DFT results

| compound | method | result |
|---|---|---|
| R-3m CdCl2(0001) on P-3m1 Ba5Ta4O15(0001) | r²SCAN+rVV10 | W_sep 0.251 J m⁻²; shortest nearest-neighbor distance across the interface 3.31 Å; interface dipole 0.178 eV |
| cubic LiCl(100)/cubic BeS(100), fit 2 | r²SCAN+rVV10 with HSE06 band edges | VBO (LiCl relative to BeS) -2.75 eV; CBO (LiCl relative to BeS) 1.07 eV |